{"compound": "HfCo4Zn2Ge", "space_group": "P4/mmm", "method": "vdW-DF2", "density of states within about 0.2 eV of the Fermi level [states/eV per atom]": 0.466}